Simulation summary

a free-standing (110) film of 5 cation layers cut from cubic (Fm-3m) ZrO2, bare, held to its symmetry by r2SCAN+rVV10 (remark: not checked against measurements; keeps its phase only while its symmetry is held) -> surface energy (mean of both faces) 1.84 J m-2, energy measured from that of the bulk P21/c monoclinic structure 978.7 meV per cation, energy relative to the most stable structure found for this film 97 meV per cation, absolute value of the vacuum-level discontinuity across the film 0.00 eV